Calculated properties

[ωB97M-V/C-PCM//B3LYP-D4] aqueous-phase H₃PO₄ attack cleaving the B–O linkage of a BF₂-OSi(OH)₃ cluster representing borosilicate glass, associative pathway, 3 additional explicit waters, etchant concentration 1 mol/L (remark: this method missed its lab check; no saddle was found, so a constrained structure stands in for it): Gibbs free energy ΔG at 25 °C of the second transition state, in which the B–O bond breaks and H is transferred, referenced to infinitely separated reactants = 50.1 kJ mol⁻¹
[DLPNO-CCSD(T)/CBS//B3LYP-D4 plus ωB97M-V/SMD solvation] the aqueous cleavage of the Si-Br bond of Si(SiH3)3-Br (a cluster model of silicon after a halogen's etch) by F⁻, 3 further explicit waters, etchant at 1 mol/L, associative path (remark: this method missed its lab check; no saddle was found, so a constrained structure stands in for it): Gibbs free energy of TS2 (Si–Br bond cleavage) relative to the separated reactants at 25 °C = -28.2 kJ mol⁻¹